Simulation summary

InGaZnO4 (space group P2/m), Hf_In-V_Zn complex, Ga and Zn ordered in rows, charge 0, spin 1/2, on the In site with 6 O at a mean 2.19 Å, about C1 symmetry, nucleus: O with 1 Ga at 1.89 Å and 1 Zn at 1.99 Å, with the most spin / PBEsol on HSE06 geometries (remark: this charge is never the stable one) / isotropic hyperfine interaction with the oxygen-17 nucleus -20.4 MHz / b(¹⁷O) in A∥ = a + 2b -83.1 MHz / ¹⁷O quadrupole coupling constant -7.34 MHz / net spin within the atom's Voronoi cell 0.568 electrons
gas-phase dissociation Ti(OEt)4⁺ → Ti(OEt)3⁺ + OEt / ωB97M-V//ωB97X-D3(BJ) (remark: not checked against measurements; a structure keeps a stray imaginary mode) / dissociation energy (T = 0 K) 1.85 eV
the gas-phase dissociation InCl(OEt) → In(OEt) + Cl / PBE0-D3(BJ)//ωB97X-D3(BJ) (remark: not checked against measurements) / bond dissociation energy at 0 K 2.11 eV
H3O⁺-assisted Si–O cleavage by aqueous HF in SiF3-OGe(OH)3 (a cluster model of oxidized SiGe), associative mechanism, 3 additional explicit waters, preformed etchant complex at 1 mol/L / LC-ωPBE-D3(BJ)/SMD//B3LYP-D4 (remark: this method missed its lab check) / ΔG(separated reactants → reactant complex) at 25 °C 21.4 kJ/mol / Gibbs free energy of the first transition state (Si-F bond formation and H transfer) relative to the separated reactants at 25 °C 42.4 kJ/mol / relative Gibbs energy of intermediate 1 (adduct, 25 °C, separated reactants = 0) 16.7 kJ/mol / ΔG of TS2 vs. separated reactants (Si–O formation, 25 °C) 37.9 kJ/mol / ΔG(IM2) relative to isolated reactants (adduct, T = 25 °C) 33.9 kJ/mol / Gibbs energy of the third reaction intermediate (adduct) minus the summed Gibbs energies of the individual reactants at 25 °C 20.3 kJ/mol
wurtzite GaN with Zn on 2.08% of the cation sites and O on 2.08% of the anion sites, stress-free, one quasi-random Ga47ZnN47O cell / LDA (remark: not checked against measurements) / lattice parameter a 3.154 Å / lattice constant c 5.142 Å
sixth transition state in the aqueous cleavage of the Si-N bond of Si(NH2)2F-NHSiH3 (a cluster model of silicon nitride) by F⁻, 6 further explicit waters, etchant at 1 mol/L, associative path; at this point: H transfer / ωB97M-V/SMD//B3LYP-D4 / Wiberg bond order (WBO) of the silicon–nitrogen bond to the leaving group 0.61 / partial charge on the central Si from IAO population analysis 1.81 e / partial charge on the leaving nitrogen from intrinsic atomic orbital analysis -1.17 e
Mo (space group Im-3m), H-N interstitial pair, 108-site cell, d(H–N) = 3.89 Å, 1 host neighbor in common, CN(H–Mo) = 4, CN(N–Mo) = 6 / r2SCAN / change in relaxation volume upon pair formation -0.1 Å³ / maximum host-atom displacement 0.37 Å / QTAIM atomic charge q(H) -0.54 e / nearest H–Mo separation 1.82 Å / QTAIM atomic charge q(N) -1.52 e / nearest N–Mo separation 1.94 Å
single Ir adatom at an A-type step on Ir(111) with 50% Cu in the edge row, at every other site / transition-state theory on r²SCAN+rVV10 (remark: this method missed its lab check on barriers; the added element's arrangement is assumed) / hopping rate per path for step descent at 25 °C 1.8e-07 s⁻¹ / hopping rate per path for step descent at 100 °C 0.0012 s⁻¹ / hopping rate per path for step descent at 250 °C 30 s⁻¹ / hopping rate per path for step descent at 400 °C 8000 s⁻¹
GaN in the NaCl (B1) structure containing 16.7% calcium and 8.33% tantalum on the metal sites, unstressed, disorder represented by a single Ga36Ca8Ta4N48 quasirandom cell / r²SCAN+rVV10 (remark: this method missed its lab check) / ΔE relative to wurtzite 455.3 meV per formula unit
gas-phase reaction H2O + cyclo[NHSiH2NHSiH2] → NH2SiH2NHSiH2OH, second reactant: a molecular model of a silazane ring of two Si; surface modeled: silicon nitride / r²SCAN-D4//ωB97X-D3(BJ) (remark: not checked against measurements; a structure keeps a stray imaginary mode) / singlet TS enthalpy relative to isolated reactants (T = 298 K) 39.7 kJ/mol
clean (100)-oriented TiN surface, reaction [C4H7O]* + Ru(EtCp)(dmpd) → dmpd* + [C4H7O]Ru(EtCp)* (Ru(EtCp)(dmpd) = (2,4-dimethylpentadienyl)(ethylcyclopentadienyl)ruthenium) at a full inhibitor layer of butanal (bound by butanal → C4H7O* + ½ H2; 5.6 per nm²), 1.78 nm² slab cell, gas phase at 10 Pa / transition-state theory on optB88-vdW//r²SCAN+rVV10 (remark: not checked against measurements; from a constrained structure, not a true saddle; the final products' energy is unknown; with estimated vibrations) / lg(r_net / s⁻¹) per site, competing pathways excluded, T = 150 °C -65.9 / lg(r_net / s⁻¹) per site, competing pathways excluded, T = 250 °C -53.6 / lg(r_net / s⁻¹) per site, competing pathways excluded, T = 350 °C -45.2
the gas-phase dissociation nPrSH → C2H5 + CH2SH, parent molecule: 1-propanethiol / B2GP-PLYP-D3(BJ)//ωB97X-D3(BJ) (remark: not checked against measurements) / bond dissociation energy at 0 K 3.40 eV
Ta2AlC (space group P63/mmc) / RPBE on rescaled r²SCAN geometries / enthalpy of formation -0.6 eV per atom
alpha-quartz SiO2, Ge_Si, charge -1, spin 1/2, about C1 symmetry, nucleus: O with 1 Si at 1.59 Å and 1 Ge at 1.88 Å, 1.88 Å from the atom with the most spin, mean of 2 alike / DD-PBE0 on HSE06 geometries (remark: a lower, rearranged state exists; the sign means little, as η is near 1) / ¹⁷O quadrupole coupling constant -3.99 MHz
an O vacancy with added H near the interface of SiO2 on the polar faces of GaN, 0.7 Å into the amorphous SiO2 from interface 1, the Ga face, (0001), of GaN against SiO2 / r2SCAN (remark: one site in one model; includes a wider rearrangement of the stack; the same calculation in HSE06 missed its lab check) / thermodynamic charge transition level ε(+1/-1) referenced to the GaN valence band maximum 1.98 eV
5-layer stack of MoS2 in AbA BcB CaC AcA CbC stacking, stacking notation starts at the bottom, capitals mark anions / r²SCAN+rVV10 (remark: not checked against measurements) / V_5 − V_4 (mean electrostatic potential at each layer's atoms, layers numbered from the bottom) -61.7 mV / electron transfer into layer 5 from the underlying layer 4 1.78 ×10¹² cm⁻²
bare Rh(111) surface, surface Rh atom (bonded to H and 9 Rh; level with the adsorbate-free surface's top heavy atom; one of 6 alike) beside reacted SiH3(NMe2) (split into C2H6NSi (on Rh) and 3 × H (on Rh)), surface concentration Γ = 1.01 nm⁻² / RPBE ΔSCF on r²SCAN+rVV10 geometries (remark: its lab check passed, but had no case like this; other products may be lower) / Rh 3d5/2 BE (vs. EF, one-point calibration to experiment) 306.83 eV / Rh 3d5/2 CLS relative to the substrate component -0.39 eV
amorphous oxide of In and Zn in the atomic ratio 1:2, In atom (neighbours O at 2.06, 2.08, 2.15, 2.18 and 2.40 Å; nearest metal Zn at 3.03 Å; 3.04 Å from the defect) at interstitial H (charge 0; as H on metal; nearest metals Zn at 2.2 Å, In at 2.5 Å, In at 2.6 Å, In at 2.9 Å and Zn at 3.0 Å) / r2SCAN (remark: a learned potential made the glass; the structure isn't a minimum in HSE06; this method's Ga and In couplings were 30 to 70% too small in two measured radicals; the isotropic part lacks core polarization; this form is never the stable one in HSE06) / ¹¹⁵In isotropic hyperfine coupling constant -41.5 MHz / A_min(¹¹⁵In) (hyperfine principal value of smallest magnitude) -40.4 MHz / ¹¹⁵In HFCC (intermediate-magnitude principal component) -41.1 MHz / strongest principal hyperfine coupling to the indium-115 nucleus -43.0 MHz
single gas-phase pair of neutral Cu and I atoms, lowest-energy electronic state found / scalar-relativistic r²SCAN / energy of the next electron configuration found above the lowest at 0.3 Å separation 0.13 eV / energy of the next electron configuration found above the lowest at 0.4 Å separation 0.90 eV / energy of the next electron configuration found above the lowest at 0.45 Å separation 0.93 eV / energy of the next electron configuration found above the lowest at 0.5 Å separation 0.60 eV / energy of the next electron configuration found above the lowest at 0.6 Å separation 0.10 eV / energy of the next electron configuration found above the lowest at 0.7 Å separation 0.18 eV
gas-phase dissociative electron attachment e⁻ + Cu(hfac)(vtms) → Cu(hfac)⁻ + SiMe3(vinyl), hfac: hexafluoroacetylacetonato, vtms: vinyltrimethylsilane / PBE0-D3(BJ)//ωB97X-D3(BJ) (remark: not checked against measurements) / thermodynamic threshold (T = 0 K) 0.34 eV
gas-phase insertion reaction of SiH2 with Al(CH3)3 giving Al(SiH2CH3)(CH3)2 / ωB97X-D3(BJ) / separation in the product of the aluminum and carbon atoms whose bond was cleaved 3.64 Å / MBO of the broken Al–C bond in the product 0.00 / newly formed Al–Si bond distance in the product 2.45 Å / Mayer bond order (MBO) of the newly formed Al–Si bond in the product 0.90 / newly formed Si–C bond distance in the product 1.89 Å / Mayer bond order (MBO) of the newly formed Si–C bond in the product 1.10
loss of one H atom from adsorbed CH3CHCH2 to the surface, forming CH2CHCH2* and H*, on Al-terminated CuAl2(001) (θ phase) / harmonic transition-state theory on rev-vdW-DF2 (remark: this method missed its lab check on barriers) / log10 k_fwd (s⁻¹) at 200 °C 0.7 / log10 k_fwd (s⁻¹) at 300 °C 2.9 / log10 k_fwd (s⁻¹) at 400 °C 4.4 / 300 °C reverse rate constant per site at unit coverages, log10(k/s⁻¹) 4.4 / log₁₀ of the surface reaction probability per collision from the gas phase at 300 °C -5.4
clean GaN (11-20) facet, neutral O atom on N's site, surface cell area 1.14 nm² / HSE06-D3(BJ)//r²SCAN+rVV10 (remark: r2SCAN+rVV10 missed its lab check; its electronic state is in doubt; may include the trapping of the dopant's carrier) / segregation energy from the fifth atomic layer to the top atomic layer (negative if favourable) -1.62 eV / third-atomic-layer segregation energy referenced to the fifth atomic layer (negative if exothermic) -0.45 eV / segregation energy from the fifth atomic layer to the fourth atomic layer (negative if favourable) -0.25 eV
Ru(0001), with a full layer of H in fcc hollows, C atom (in C6H19N2Si, which has no bond to the surface; bonded to 3 H and N; C-N 1.46 Å) of reacted SiMe2(NMe2)2 (turned into C6H19N2Si (with H from the slab, with no bond to the surface)), coverage 0.99 per nm² / r²SCAN+rVV10 (remark: other products may be lower) / shortest C-H bond distance 1.09 Å / longest C–H bond length 1.10 Å / height h above the top non-H atom of the adsorbate-free slab 3.7 Å
β-Ga2O3, Na_Ga, charge -1, spin 1/2, on the Ga site with 6 O at a mean 2.00 Å, about C1 symmetry, nucleus: Ga with 6 O at 1.94 to 2.07 Å, 4.45 Å from the atom with the most spin / r²SCAN on HSE06 geometries (remark: the isotropic part lacks core polarization; in a test radical the isotropic part was over 25% off the all-electron value) / A_iso(⁶⁹Ga) -10.0 MHz / axial hyperfine coupling constant b of ⁶⁹Ga (with A∥ = a + 2b) 0.92 MHz
Cu2O(100) with a bridging OH density of 5.6 nm⁻², as a model of the native oxide on Cu, (1,3-cyclohexadiene)(p-cymene)ruthenium adsorbed, 1.43 nm² surface unit cell / r²SCAN+rVV10 (remark: crowded by its periodic images) / shortest H–Cu distance between the molecule and the surface (H in the molecule, Cu in the surface) 2.42 Å / net QTAIM (Bader) charge of the adsorbed species 0.00 e
an N vacancy near the interface of Si2N2O on Si(001), 0.4 Å into the Si from interface 2, at a site bonded to 3 Si / HSE06 (remark: one site in one model; one charge is only metastable; this method missed its lab check; includes rebonding) / mass-weighted displacement ΔQ between charge states +1 and -1 7.8 amu^½ Å
breakdown of COOH already adsorbed on Co/Si-terminated CoSi(100) into CO* and OH* / optB88-vdW//rev-vdW-DF2 (remark: not checked against measurements) / ΔEr (each adsorbed species calculated separately) -1.21 eV
ordered Hf0.5Zr0.5O2 (space group Pc), fluorine diffusing interstitially, an ordered alloy, path: the lowest for long-range travel along one line, charge -1 / r2SCAN (remark: not checked against measurements) / diffusion barrier 0.85 eV
amorphous In-Ga oxide (In:Ga = 3:1), O atom (bonded to 1 In and 2 Ga; 2.91 Å from the defect) at an O vacancy (charge +2; the missing O was bonded to 1 In and 2 Ga; nearest metals Ga at 2.1 Å, In at 2.3 Å, Ga at 2.8 Å, In at 3.4 Å and Ga at 3.4 Å) / HSE06 on r²SCAN geometries (remark: such values missed their lab check; a learned potential made the glass; includes a lasting rearrangement of the glass; the sign means little, as η is near 1) / electric quadrupole coupling constant C_Q of the O-17 nucleus -4.95 MHz
Ni(dmap) adsorbed on Ni/Si-terminated NiSi(010) (axes b < a < c), dmap: 1-dimethylamino-2-propoxide / optB88-vdW//rev-vdW-DF2 (remark: the same calculation in rev-vdW-DF2 missed its lab check) / formation energy relative to Ni(s), CH4(g), H2O(g), NH3(g) and H2(g) 1.55 eV
Si, In_Si-V_Si complex, total magnetization (μB): 2 for q = -1, 1 for q = -2 / DD-r²SCAN (remark: it has rearranged away from the named sites; the spin is unsure) / E(-/2-) - E_VBM 1.12 eV / E_CBM - E(-/2-) 0.03 eV